Computed values

According to PBEsol+DMFT, SrRuNi3O8 in R-3m has a largest persistent d-electron local moment in the paramagnet of 2.112 Bohr magnetons and a largest instantaneous d-shell magnetic moment of 2.528 Bohr magnetons.
At the PBEsol+DMFT level, TaRuCoAl in Pmmm (lattice parameters set to TaRuCoCu values) shows a largest persistent d-electron local moment in the paramagnet of 0.105 Bohr magnetons, a largest instantaneous d-shell magnetic moment of 1.444 Bohr magnetons and a m*/m_band of 1.157.
According to PBEsol+DMFT, Rb2NiH4 in I4/mmm has a largest persistent d-electron local moment in the paramagnet of 0.000 Bohr magnetons and a largest instantaneous d-shell magnetic moment of 0.864 Bohr magnetons.
According to PBEsol+DMFT, NiGeS2 in P4/nmm has a largest persistent d-electron local moment in the paramagnet of 0.077 Bohr magnetons, a largest instantaneous d-shell magnetic moment of 0.922 Bohr magnetons and a m*/m_band of 1.189.